Simulation summary

Ta-Pd compound Ta₄Pd (space group I4/m, tetragonal) / MACE-MPA-0 (machine-learned potential) / bulk elastic modulus 218 GPa